Calculated properties

r2SCAN+rVV10 run on Zr₄Nb₄Ni (I4/mmm, tetragonal) (remark: doubtful: it includes the strain energy of another functional's geometry) finished: mixing energy relative to Zr₈Ni and Nb₈Ni in the I4/mmm structure = 129.4 meV atom⁻¹